crystal, space group, system, theory, remark, result, observed
AgO2Y, R-3m, -, HSE06 hybrid DFT, -, volume 16.5 Å³ per atom, -
CuSeS, P213, -, r2SCAN meta-GGA, -, net magnetic moment μ 0.00 μB/atom, -
Mg2CdV2O8, P21/c, -, r2SCAN meta-GGA, -, heat of formation -2.51 eV atom⁻¹, -
BaIn4Se7, Pc, -, the Wannier-Mott model (on r²SCAN's masses and permittivity), by the Wannier-Mott model, calculated binding energy of the exciton associated with the optical gap 0.05 eV, -
zinc-blende aluminum nitride, -, -, evGW0, -, calculated band gap Eg 5.52 eV, "band gap = 5.4 eV (zincblende, 0 K)"
InHfN2, R-3m, -, r2SCAN meta-GGA, -, heat of formation -0.74 eV atom⁻¹, -
K4NaAlP2, Ibam, -, r2SCAN meta-GGA, -, calculated band gap Eg 0.00 eV, -
Al4SnSrTe8, C2, -, PBE0, -, calculated band gap Eg 2.76 eV, -
NbOV3, P4/mmm, -, DFT (PBEsol), -, volume 12.3 Å³ per atom, -
B2Hf2Sn, R-3m, -, rev-vdW-DF2, -, crystallographic density Dx 11.28 g/cm^3; formation energy with respect to competing phases 64 meV/atom; total DOS at the Fermi energy 0.33 per eV per atom, -
S4SiTl4, Cc, (1 1 -1) face, r2SCAN meta-GGA, -, surface energy γ 0.10 J m-2, -
CsAu (cesium auride), Fm-3m, "temperature: 600, bands: hse06, carriers: electrons, doping: 19", strained cells' stresses (r²SCAN+rVV10), -, longitudinal elastic constant cl (input to AMSET) 17 GPa, -
TiFeRhAl, F-43m, -, HSE06 hybrid DFT, -, calculated band gap Eg 1.29 eV, -
ScC (scandium monocarbide), C2/c, -, anisotropic Eliashberg theory in PBEsol, -, critical temperature within the anisotropic Migdal–Eliashberg formalism 3.9 K, -
Ba3BiFeTi3O12, R3m, -, r²SCAN+U, -, bulk modulus 114 GPa, -
Sc2Sn3Ti3, P63/mcm, -, r2SCAN meta-GGA, -, elastic shear modulus 51 GPa; Young's modulus E 128 GPa, -